DFT results

Formula & Functional & Valence spin splitting [meV] & Conduction spin splitting [meV] \\
\hline
boron trioxide-II & r²SCAN+SOC & 5 & 0.00 \\